PBEsol gives orthorhombic W3Mo3Al2 in Pmm2, no. 25 a volume of 15.0 Å³/atom.